Relaxed structures from a DFT study of these cases:
- C on Ga's site with added H near the interface of SiO2 on the polar faces of GaN
- C on Ga's site near the interface of SiO2 on the polar faces of GaN

They can include metastable forms and reference structures, such as a clean host or a free molecule. Learned potentials proposed many of the starting structures, and made any amorphous part.

A periodic cell (CGa78H7N75O73Si33, charge +1, net moment 1 μB), relaxed in HSE06:
267
Lattice="11.4786 0 0 -0.4415 11.4701 0 0.483 -0.349 25.1699" pbc="T T T"
N 2.297 8.853 0.436
N 8.46 7.207 0.506
N 4.594 11.122 0.604
N 9.379 4.187 0.71
N 6.247 4.881 0.744
N 3.217 5.736 0.712
N 0.115 6.484 0.722
N 5.41 8.016 0.684
N 10.705 9.568 0.833
N 1.885 0.463 0.859
N 10.311 1.194 0.917
N 7.194 1.932 0.908
N 1.006 3.472 0.861
N 7.721 10.362 0.851
N 4.106 2.727 0.973
Ga 10.252 7.739 1.248
Ga 4.066 9.357 1.192
Ga 3.716 0.888 1.344
Ga 8.01 5.437 1.254
Ga 4.993 6.201 1.347
Ga 1.877 7.066 1.253
Ga 7.202 8.553 1.3
Ga 1.024 10.092 1.313
Ga 6.756 0.119 1.379
Ga 8.974 2.437 1.439
Ga 2.759 4 1.433
Ga 11.119 4.744 1.362
Ga 0.56 1.707 1.503
Ga 5.875 3.191 1.524
Ga 9.453 10.895 1.494
N 1.889 7.049 3.247
N 10.244 7.78 3.246
N 4.077 9.329 3.195
N 6.747 0.127 3.347
N 3.671 0.896 3.334
N 11.14 4.727 3.327
N 8.052 5.5 3.254
N 4.975 6.253 3.29
N 7.192 8.543 3.256
N 1.013 10.074 3.282
N 0.576 1.681 3.429
N 8.945 2.441 3.399
N 5.86 3.196 3.443
N 2.76 3.981 3.373
N 9.413 10.849 3.424
Ga 5.405 8.056 3.837
Ga 3.208 5.775 3.928
Ga 0.11 6.527 3.896
Ga 8.498 7.265 3.916
Ga 2.34 8.818 3.907
Ga 10.736 9.543 3.943
Ga 4.537 11.084 3.937
Ga 1.906 0.379 3.959
Ga 10.282 1.173 4.024
Ga 7.183 1.907 4.006
Ga 4.076 2.682 3.998
Ga 0.994 3.478 3.996
Ga 9.367 4.245 3.956
Ga 6.307 5.004 3.96
Ga 7.629 10.319 3.951
N 5.415 8.056 5.789
N 1.892 0.377 5.921
N 0.996 3.465 5.936
N 9.359 4.25 5.915
N 6.289 5.018 5.921
N 3.224 5.77 5.889
N 0.11 6.528 5.881
N 8.484 7.283 5.895
N 2.349 8.824 5.883
N 10.743 9.555 5.906
N 7.622 10.32 5.924
N 4.542 11.084 5.916
N 10.277 1.158 5.981
N 7.16 1.925 5.951
N 4.071 2.689 5.96
Ga 3.65 0.882 6.547
Ga 8.931 2.455 6.529
Ga 5.846 3.235 6.547
Ga 2.752 4.001 6.548
Ga 11.139 4.732 6.52
Ga 4.981 6.317 6.492
Ga 1.891 7.037 6.485
Ga 10.246 7.794 6.529
Ga 7.138 8.54 6.493
Ga 4.127 9.289 6.485
Ga 9.402 10.809 6.538
Ga 6.748 0.135 6.551
Ga 0.592 1.669 6.558
Ga 8.041 5.514 6.576
Ga 1.017 10.075 6.563
N 1.904 7.038 8.419
N 6.76 0.152 8.515
N 3.678 0.833 8.508
N 0.613 1.655 8.522
N 8.911 2.453 8.46
N 5.827 3.312 8.505
N 2.761 4.051 8.497
N 11.133 4.712 8.466
N 8.014 5.515 8.547
N 5.067 6.639 8.499
N 10.171 7.8 8.494
N 6.829 8.462 8.503
N 4.371 9.073 8.501
N 1.065 10.051 8.548
N 9.382 10.756 8.499
C 5.423 8.053 8.748
Ga 10.249 1.152 8.995
Ga 4.058 2.714 9.049
Ga 0.115 6.522 8.987
Ga 7.148 1.98 9.12
Ga 9.363 4.222 9.118
Ga 2.403 8.742 9.133
Ga 4.594 11.05 9.124
Ga 1.919 0.374 9.219
Ga 0.986 3.469 9.172
Ga 6.25 5.091 9.246
Ga 3.242 5.849 9.172
Ga 8.394 7.287 9.201
Ga 10.749 9.524 9.199
Ga 7.59 10.303 9.169
H 5.53 7.954 10.588
N 0.217 6.523 10.849
N 10.225 1.175 10.87
N 3.98 2.746 10.929
N 7.114 1.949 11.067
N 9.346 4.211 11.054
N 3.259 5.781 11.089
N 2.402 8.794 11.066
N 7.723 10.333 11.109
N 4.535 11.12 11.097
N 0.894 3.431 11.194
N 8.474 7.283 11.17
N 10.789 9.478 11.233
N 1.928 0.398 11.27
N 6.195 4.974 11.253
Ga 8.918 2.415 11.641
Ga 11.095 4.845 11.595
N 5.479 8.049 11.624
Ga 4.107 9.355 11.6
Ga 6.8 0.153 11.701
Ga 3.746 1.04 11.72
Ga 0.429 1.567 11.675
Ga 5.71 3.115 11.708
Ga 10.334 7.588 11.652
Ga 9.533 10.902 11.658
Ga 2.714 3.998 11.761
Ga 8.011 5.448 11.769
Ga 1.893 6.996 11.761
Ga 1.093 10.025 11.896
Ga 7.319 8.629 12.016
Ga 4.893 6.206 12.103
O 10.604 6.062 13.033
O 10.935 0.322 13.16
O 4.879 2.047 13.189
H 2.754 3.99 13.293
H 1.69 6.921 13.275
O 8.943 2.007 13.399
O 6.194 11.234 13.423
O 8.179 5.32 13.553
O 1.542 9.746 13.619
O 7.536 8.972 13.775
O 4.781 6.244 13.906
Si 9.825 0.957 14.238
Si 9.598 5.589 14.243
Si 7.096 10.383 14.448
Si 4.946 2.43 14.801
O 8.479 11.198 14.78
O 6.065 3.618 14.876
O 10.155 4.261 14.944
O 3.18 8.056 14.901
Si 2.396 9.47 14.946
O 3.554 10.613 14.976
Si 3.902 6.64 15.2
O 3.498 2.94 15.297
O 9.61 6.823 15.283
O 10.604 1.702 15.43
O 2.753 5.499 15.402
O 5.396 1.196 15.722
O 0.975 3.502 15.713
O 6.107 10.265 15.732
Si 10.887 3.216 15.936
Si 2.482 4.01 15.969
O 7.357 5.83 16.029
Si 4.729 11.082 15.995
Si 6.767 4.304 16.171
O 1.505 9.537 16.273
Si 8.507 6.925 16.45
O 4.752 6.779 16.606
O 7.894 3.29 16.714
O 8.175 8.497 16.683
O 10.487 9.835 16.859
O 5.61 4.43 17.298
O 10.333 3.339 17.464
O 2.652 4.047 17.549
Si 0.484 9.563 17.502
Si 9.016 9.621 17.508
O 4.225 10.815 17.502
O 8.112 10.946 17.697
Si 5.262 5.904 17.896
O 9.104 6.432 17.867
Si 8.81 3.183 18.054
O 0.535 8.142 18.294
O 0.901 10.769 18.515
O 6.601 6.393 18.711
O 8.569 1.796 18.822
Si 2.741 4.824 18.946
Si 4.879 -0.191 19.04
Si 8.011 0.294 19.002
O 4.066 5.762 18.963
O 9.377 9.17 19.023
O 8.357 4.334 19.109
Si 8.137 5.94 19.074
O 6.423 0.247 19.157
O 1.455 5.773 19.187
O 4.001 1.146 19.309
Si 0.997 7.272 19.585
Si 1.19 -0.173 20.048
O 2.868 3.628 19.998
O 4.024 10.027 20.008
O 2.281 8.007 20.231
O 1.644 1.36 20.285
Si 3.114 2.072 20.308
O 8.152 11.062 20.346
Si 9.431 10.085 20.365
O 8.612 6.601 20.457
O 10.694 11.079 20.476
O 11.24 7.121 20.644
Si 2.867 9.343 20.929
O 1.668 10.417 21.034
Si 9.779 7.35 21.291
O 9.484 8.933 21.481
O 3.936 2.176 21.692
O 5.357 0.044 22.339
O 3.235 8.914 22.46
Si 4.827 1.472 22.815
O 9.663 6.749 22.819
O 5.728 8.958 23.412
O 4.932 4.487 23.5
O 1.121 7.643 23.524
O 6.032 2.242 23.586
O 9.781 2.227 23.633
O 8.369 4.415 23.648
O 11.064 4.587 23.555
O 2.333 5.042 23.559
O 6.978 6.563 23.652
O 7.795 -0.249 23.82
O 1.126 1.185 23.755
O 4.277 6.914 23.809
O 8.318 8.632 23.843
Si 2.289 8.695 23.774
O 9.917 10.647 23.847
Ga 5.611 10.698 23.771
Ga 0.768 5.892 23.922
Si 8.532 7.046 23.932
O 1.651 10.196 23.88
O 3.707 1.016 23.968
Ga 6.607 4.001 23.956
Ga 10.858 0.89 24.105
Si 9.794 3.766 24.052
Si 3.781 5.384 24.082
Si 5.74 7.556 24.081
Si 2.316 0.271 24.268
Si 8.45 10.165 24.251
H 1.496 3.064 25.009
H 11.131 9.343 24.988
H 7.65 1.552 25.053
H 4.675 2.398 25.128

A periodic cell (CGa78H7N75O73Si33), relaxed in HSE06:
267
Lattice="11.4786 0 0 -0.4415 11.4701 0 0.483 -0.349 25.1699" pbc="T T T"
N 2.296 8.851 0.43
N 8.46 7.205 0.502
N 4.594 11.119 0.6
N 9.377 4.185 0.703
N 6.247 4.877 0.737
N 3.215 5.732 0.706
N 0.114 6.481 0.717
N 5.41 8.012 0.678
N 10.705 9.566 0.829
N 7.72 10.36 0.844
N 1.884 0.46 0.855
N 10.31 1.193 0.913
N 7.194 1.929 0.903
N 1.004 3.469 0.857
N 4.105 2.725 0.968
Ga 4.065 9.353 1.193
Ga 3.715 0.885 1.347
Ga 8.009 5.435 1.256
Ga 4.991 6.197 1.345
Ga 1.875 7.063 1.255
Ga 10.252 7.738 1.251
Ga 7.202 8.552 1.301
Ga 1.023 10.089 1.317
Ga 6.755 0.117 1.383
Ga 8.972 2.435 1.441
Ga 2.757 3.997 1.435
Ga 11.118 4.742 1.364
Ga 0.559 1.704 1.506
Ga 5.874 3.187 1.524
Ga 9.452 10.893 1.495
N 8.05 5.498 3.248
N 1.887 7.047 3.241
N 10.243 7.778 3.241
N 7.191 8.542 3.248
N 4.073 9.327 3.186
N 6.744 0.125 3.343
N 3.669 0.894 3.329
N 11.138 4.726 3.324
N 4.973 6.248 3.281
N 1.011 10.072 3.279
N 0.574 1.679 3.426
N 8.943 2.44 3.394
N 5.858 3.194 3.437
N 2.757 3.978 3.369
N 9.41 10.848 3.419
Ga 5.403 8.053 3.835
Ga 3.207 5.774 3.933
Ga 0.109 6.526 3.901
Ga 8.495 7.264 3.92
Ga 2.34 8.816 3.913
Ga 10.734 9.542 3.946
Ga 4.534 11.08 3.943
Ga 1.904 0.377 3.965
Ga 10.279 1.171 4.029
Ga 7.179 1.905 4.01
Ga 4.074 2.68 4.003
Ga 0.991 3.477 4
Ga 9.364 4.244 3.961
Ga 6.304 5.002 3.964
Ga 7.626 10.316 3.958
N 5.412 8.054 5.768
N 1.888 0.377 5.919
N 7.156 1.923 5.949
N 0.991 3.464 5.934
N 9.354 4.25 5.912
N 6.285 5.017 5.914
N 3.221 5.769 5.883
N 0.108 6.528 5.877
N 8.481 7.283 5.887
N 2.347 8.824 5.877
N 10.739 9.555 5.902
N 7.617 10.318 5.918
N 4.537 11.081 5.909
N 10.273 1.158 5.978
N 4.067 2.688 5.957
Ga 8.926 2.455 6.536
Ga 11.135 4.733 6.526
Ga 4.98 6.322 6.502
Ga 1.891 7.038 6.493
Ga 10.24 7.793 6.535
Ga 7.127 8.536 6.502
Ga 4.131 9.281 6.499
Ga 9.396 10.808 6.543
Ga 6.741 0.131 6.559
Ga 3.648 0.879 6.555
Ga 0.587 1.669 6.566
Ga 5.843 3.236 6.554
Ga 2.749 4.002 6.553
Ga 8.035 5.516 6.583
Ga 1.015 10.072 6.568
N 1.903 7.041 8.42
N 6.749 0.149 8.514
N 3.671 0.836 8.509
N 0.602 1.656 8.523
N 8.905 2.455 8.461
N 5.822 3.309 8.505
N 2.753 4.049 8.496
N 11.127 4.716 8.466
N 8.007 5.519 8.546
N 5.054 6.603 8.459
N 10.169 7.802 8.492
N 6.855 8.466 8.462
N 4.346 9.09 8.462
N 1.058 10.053 8.543
N 9.378 10.759 8.495
C 5.422 8.045 8.854
Ga 10.238 1.15 9.005
Ga 0.115 6.529 8.992
Ga 7.139 1.977 9.127
Ga 4.051 2.715 9.055
Ga 9.353 4.228 9.123
Ga 2.413 8.751 9.139
Ga 4.581 11.034 9.137
Ga 1.911 0.374 9.221
Ga 0.98 3.472 9.177
Ga 3.25 5.85 9.179
Ga 8.381 7.298 9.208
Ga 10.745 9.527 9.203
Ga 7.581 10.29 9.167
Ga 6.234 5.098 9.253
H 5.434 8.033 9.939
N 10.211 1.17 10.878
N 3.971 2.75 10.934
N 0.206 6.531 10.853
N 7.106 1.957 11.07
N 9.338 4.218 11.054
N 3.258 5.785 11.094
N 2.407 8.805 11.061
N 7.706 10.331 11.097
N 4.523 11.113 11.101
N 0.885 3.433 11.189
N 8.46 7.293 11.175
N 10.786 9.485 11.231
N 1.918 0.4 11.268
N 6.186 4.987 11.255
Ga 8.909 2.422 11.644
Ga 11.089 4.851 11.593
Ga 10.315 7.599 11.645
Ga 6.785 0.146 11.686
Ga 3.745 1.033 11.704
Ga 0.418 1.567 11.67
Ga 5.703 3.134 11.709
Ga 4.144 9.312 11.652
Ga 9.507 10.889 11.668
Ga 2.712 4.014 11.768
Ga 7.998 5.461 11.769
Ga 1.897 7.01 11.752
N 5.447 8.087 11.857
Ga 1.103 10.017 11.888
Ga 7.241 8.626 12.034
Ga 4.905 6.288 12.121
O 10.612 6.054 13.043
O 10.916 0.316 13.17
O 4.875 2.066 13.193
H 2.696 3.973 13.3
H 1.683 6.929 13.266
O 6.694 -0.153 13.433
O 8.987 2.067 13.413
O 8.185 5.317 13.557
O 1.536 9.739 13.623
O 7.689 9.081 13.748
O 4.729 6.105 13.939
Si 9.602 5.593 14.246
Si 9.838 0.992 14.25
Si 7.141 10.437 14.441
Si 4.952 2.435 14.8
O 8.919 -0.184 14.864
O 6.093 3.598 14.892
O 3.197 8.042 14.903
Si 2.404 9.45 14.936
O 10.155 4.286 14.993
O 3.553 10.602 14.983
Si 3.896 6.615 15.21
O 3.514 2.968 15.308
O 9.606 6.836 15.281
O 10.639 1.723 15.438
O 2.711 5.523 15.484
O 5.381 1.192 15.725
O 6.12 10.266 15.705
O 0.983 3.51 15.751
Si 10.896 3.231 15.96
Si 2.489 4.013 15.997
O 7.364 5.824 16.043
Si 4.742 11.073 15.98
Si 6.779 4.296 16.181
O 1.51 9.51 16.269
Si 8.511 6.923 16.454
O 4.759 6.774 16.616
O 7.905 3.288 16.74
O 8.171 8.491 16.703
O 10.489 9.83 16.87
O 5.623 4.424 17.312
O 10.344 3.334 17.494
Si 0.492 9.551 17.494
Si 9.016 9.618 17.515
O 4.258 10.804 17.499
O 2.676 4.005 17.581
O 8.113 10.942 17.719
Si 5.271 5.9 17.9
O 9.113 6.425 17.871
Si 8.821 3.181 18.077
O 0.536 8.136 18.301
O 0.917 10.76 18.507
O 6.608 6.39 18.722
O 8.575 1.794 18.849
Si 4.889 -0.194 19.033
Si 8.017 0.292 19.021
Si 2.756 4.814 18.957
O 4.079 5.753 18.974
O 9.377 9.162 19.031
O 8.368 4.334 19.132
Si 8.145 5.94 19.079
O 6.429 0.248 19.183
O 1.468 5.766 19.187
O 4.007 1.144 19.298
Si 1.006 7.263 19.585
Si 1.199 -0.178 20.035
O 2.875 3.63 20.027
O 4.026 10.027 20.006
O 2.289 8.002 20.232
O 1.653 1.355 20.275
Si 3.123 2.067 20.303
Si 9.442 10.081 20.367
O 8.16 11.055 20.365
O 8.62 6.608 20.461
O 10.701 11.081 20.46
O 11.252 7.106 20.648
Si 2.871 9.34 20.927
O 1.668 10.411 21.03
Si 9.793 7.347 21.294
O 9.514 8.932 21.486
O 3.946 2.158 21.686
O 5.359 0.03 22.344
O 3.237 8.912 22.46
Si 4.833 1.46 22.815
O 9.67 6.746 22.822
O 5.733 8.951 23.406
O 4.93 4.477 23.498
O 11.063 4.584 23.548
O 1.121 7.64 23.517
O 6.037 2.234 23.581
O 9.787 2.225 23.624
O 8.368 4.405 23.635
O 2.333 5.042 23.551
O 6.983 6.561 23.648
O 1.127 1.183 23.749
O 7.796 -0.253 23.811
O 4.282 6.906 23.8
O 8.323 8.633 23.834
Si 2.288 8.694 23.774
O 9.918 10.648 23.839
Ga 5.614 10.69 23.779
Ga 0.767 5.889 23.923
Si 8.536 7.047 23.932
O 1.65 10.195 23.873
O 3.707 1.014 23.965
Si 9.794 3.762 24.048
Ga 6.607 3.995 23.956
Ga 10.86 0.889 24.107
Si 3.781 5.379 24.079
Si 5.743 7.55 24.079
Si 8.452 10.165 24.247
Si 2.316 0.269 24.266
H 7.649 1.547 25.049
H 1.494 3.061 25.005
H 11.131 9.341 24.985
H 4.67 2.395 25.124

A periodic cell (CGa78H6N75O73Si33, charge +1), relaxed in r2SCAN:
266
Lattice="11.4786 0 0 -0.4415 11.4701 0 0.483 -0.349 25.1699" pbc="T T T"
N 2.289 8.857 0.427
N 8.454 7.207 0.504
N 4.589 11.126 0.595
N 9.371 4.19 0.704
N 6.242 4.886 0.74
N 3.208 5.742 0.71
N 0.106 6.489 0.711
N 5.404 8.018 0.678
N 1.878 0.469 0.849
N 10.699 9.571 0.827
N 7.717 10.367 0.84
N 10.306 1.197 0.908
N 7.188 1.935 0.9
N 0.999 3.477 0.851
N 4.099 2.735 0.967
Ga 1.867 7.072 1.247
Ga 10.244 7.743 1.243
Ga 4.058 9.36 1.182
Ga 3.709 0.893 1.332
Ga 8.004 5.44 1.254
Ga 4.985 6.204 1.343
Ga 7.197 8.559 1.294
Ga 1.018 10.099 1.307
Ga 6.751 0.122 1.371
Ga 8.969 2.439 1.433
Ga 2.75 4.006 1.431
Ga 11.112 4.749 1.355
Ga 0.554 1.712 1.498
Ga 5.869 3.195 1.52
Ga 9.448 10.899 1.49
N 1.881 7.054 3.246
N 10.237 7.785 3.244
N 4.069 9.335 3.193
N 6.741 0.133 3.345
N 3.666 0.902 3.328
N 11.134 4.731 3.322
N 8.046 5.504 3.257
N 4.969 6.256 3.292
N 7.186 8.549 3.256
N 1.006 10.08 3.279
N 0.571 1.686 3.425
N 8.94 2.445 3.394
N 5.854 3.202 3.441
N 2.753 3.985 3.372
N 9.406 10.854 3.422
Ga 5.399 8.061 3.824
Ga 3.198 5.779 3.926
Ga 0.101 6.53 3.896
Ga 8.493 7.269 3.916
Ga 2.331 8.824 3.904
Ga 10.73 9.548 3.944
Ga 4.531 11.093 3.933
Ga 1.9 0.386 3.96
Ga 10.277 1.178 4.026
Ga 7.179 1.914 4.006
Ga 4.07 2.687 3.999
Ga 0.986 3.482 3.997
Ga 9.363 4.248 3.958
Ga 6.302 5.007 3.962
Ga 7.624 10.327 3.951
N 5.409 8.061 5.788
N 1.887 0.383 5.921
N 0.99 3.469 5.936
N 9.353 4.255 5.915
N 6.281 5.027 5.933
N 3.218 5.775 5.897
N 0.1 6.532 5.88
N 8.475 7.289 5.904
N 2.342 8.829 5.89
N 10.738 9.56 5.906
N 7.615 10.325 5.933
N 4.537 11.089 5.922
N 10.272 1.164 5.981
N 7.155 1.934 5.951
N 4.066 2.694 5.96
Ga 8.928 2.46 6.54
Ga 11.134 4.735 6.53
Ga 4.971 6.319 6.471
Ga 1.877 7.04 6.491
Ga 10.243 7.801 6.542
Ga 7.137 8.548 6.472
Ga 4.115 9.3 6.462
Ga 9.402 10.817 6.55
Ga 6.744 0.148 6.561
Ga 3.641 0.89 6.56
Ga 0.586 1.674 6.571
Ga 5.839 3.237 6.561
Ga 2.744 3.999 6.559
Ga 8.041 5.514 6.59
Ga 1.008 10.085 6.576
N 1.891 7.041 8.417
N 6.758 0.17 8.515
N 3.674 0.84 8.514
N 0.61 1.658 8.53
N 8.91 2.458 8.467
N 5.822 3.324 8.513
N 2.755 4.054 8.502
N 11.132 4.714 8.473
N 5.075 6.694 8.542
N 10.161 7.808 8.499
N 6.781 8.456 8.547
N 4.402 9.048 8.529
N 9.379 10.761 8.503
N 8.016 5.515 8.552
N 1.059 10.058 8.553
C 5.421 8.061 8.652
Ga 10.248 1.157 9.022
Ga 0.102 6.525 9.005
Ga 7.148 1.997 9.146
Ga 4.054 2.723 9.075
Ga 9.367 4.22 9.141
Ga 1.917 0.38 9.246
Ga 0.981 3.469 9.199
Ga 3.206 5.85 9.201
Ga 8.4 7.273 9.237
Ga 2.373 8.735 9.159
Ga 10.741 9.529 9.225
Ga 7.589 10.34 9.196
Ga 4.602 11.082 9.158
Ga 6.268 5.088 9.284
N 10.221 1.173 10.892
N 3.979 2.747 10.949
N 0.222 6.531 10.861
N 7.115 1.957 11.084
N 9.35 4.213 11.07
N 3.256 5.777 11.097
N 2.41 8.801 11.067
N 7.721 10.338 11.111
N 4.536 11.115 11.102
N 0.897 3.431 11.211
N 8.485 7.283 11.18
N 10.795 9.485 11.248
N 1.929 0.402 11.285
N 6.201 4.973 11.258
Ga 11.103 4.85 11.614
N 5.489 8.045 11.565
Ga 4.18 9.286 11.566
Ga 6.795 0.15 11.713
Ga 3.756 1.031 11.746
Ga 0.423 1.562 11.715
Ga 8.918 2.419 11.671
Ga 5.709 3.126 11.737
Ga 10.336 7.596 11.679
Ga 9.525 10.894 11.691
Ga 2.723 4.007 11.793
Ga 8.008 5.457 11.785
Ga 1.906 7.007 11.777
Ga 1.115 10.024 11.909
Ga 7.238 8.609 11.986
Ga 4.925 6.298 12.061
O 10.619 6.066 13.048
O 10.95 0.331 13.185
O 4.887 2.036 13.201
H 2.734 3.987 13.318
H 1.698 6.923 13.283
O 8.959 2.026 13.433
O 6.686 -0.172 13.45
O 8.185 5.317 13.567
O 1.508 9.743 13.642
O 7.6 9.006 13.733
O 4.781 6.185 13.882
Si 9.838 0.966 14.271
Si 9.607 5.595 14.256
Si 7.128 10.386 14.444
Si 4.971 2.429 14.813
O 8.505 11.204 14.825
O 6.097 3.614 14.864
O 3.213 8.062 14.871
Si 2.416 9.471 14.936
O 10.161 4.268 14.962
O 3.562 10.632 14.96
Si 3.929 6.639 15.173
O 3.526 2.949 15.312
O 9.631 6.842 15.283
O 2.763 5.516 15.422
O 10.62 1.709 15.464
O 5.427 1.196 15.738
O 0.994 3.511 15.709
O 6.119 10.244 15.719
Si 10.908 3.23 15.952
Si 2.502 4.02 15.973
O 7.382 5.841 16.029
Si 4.748 11.075 15.983
Si 6.791 4.311 16.16
O 1.547 9.526 16.285
Si 8.526 6.946 16.449
O 4.784 6.796 16.58
O 7.917 3.297 16.713
O 8.189 8.521 16.672
O 10.513 9.858 16.857
O 5.625 4.44 17.285
O 10.358 3.365 17.484
Si 0.51 9.573 17.5
Si 9.035 9.643 17.498
O 4.238 10.806 17.492
O 2.662 4.037 17.558
O 8.127 10.969 17.693
Si 5.279 5.921 17.875
O 9.126 6.46 17.871
Si 8.828 3.201 18.06
O 0.535 8.152 18.299
O 0.935 10.777 18.519
O 6.614 6.415 18.7
O 8.587 1.814 18.835
Si 2.758 4.84 18.941
O 4.078 5.787 18.942
Si 4.887 -0.179 19.025
Si 8.022 0.311 19.001
O 9.386 9.179 19.018
O 6.431 0.269 19.149
O 8.366 4.356 19.109
Si 8.149 5.964 19.07
O 1.468 5.786 19.187
O 4.004 1.159 19.293
Si 1.007 7.284 19.586
Si 1.204 -0.153 20.047
O 2.896 3.655 20.01
O 4.036 10.042 20.006
O 2.286 8.028 20.239
O 1.648 1.387 20.278
Si 3.124 2.09 20.298
O 8.157 11.069 20.349
Si 9.442 10.095 20.361
O 8.614 6.621 20.464
O 10.704 11.095 20.47
O 11.252 7.123 20.652
Si 2.877 9.366 20.93
O 1.683 10.45 21.051
Si 9.791 7.362 21.293
O 9.502 8.947 21.487
O 3.945 2.18 21.688
O 5.353 0.035 22.321
O 3.244 8.932 22.466
Si 4.833 1.467 22.806
O 9.68 6.75 22.824
O 5.735 8.956 23.399
O 4.913 4.456 23.51
O 11.065 4.572 23.546
O 1.108 7.649 23.504
O 6.049 2.226 23.581
O 9.761 2.219 23.629
O 8.363 4.418 23.634
O 2.317 5.043 23.554
O 6.977 6.558 23.644
O 1.121 1.202 23.737
O 7.793 -0.246 23.801
O 4.278 6.902 23.791
O 8.322 8.631 23.834
Si 2.275 8.706 23.761
O 9.921 10.648 23.828
Ga 5.608 10.697 23.759
Ga 0.75 5.899 23.907
Si 8.534 7.043 23.925
O 1.623 10.201 23.873
O 3.708 1.013 23.962
Si 9.787 3.761 24.044
Ga 6.603 3.995 23.95
Ga 10.856 0.893 24.094
Si 3.769 5.378 24.076
Si 5.737 7.552 24.07
Si 8.451 10.169 24.233
Si 2.307 0.279 24.253
H 7.642 1.558 25.043
H 1.49 3.072 24.997
H 11.125 9.346 24.98
H 4.666 2.415 25.121
